[PET-OMAD-S (machine-learned potential)] ZrTaHf2 (space group Fm-3m) (remark: without LO-TO splitting): ω_max(Γ) = 148 1/cm
[DFT (r2SCAN)] La2NiPtSi2 (lanthanum nickel platinum silicide) (space group No. 7): N(E) within ~0.4 eV of EF = 0.665 states/eV per atom, ω_max(Γ) of the simulation cell = 320.5 1/cm, formation energy referenced to the I41md phases of LaNiSi and LaPtSi = -0.071 meV/atom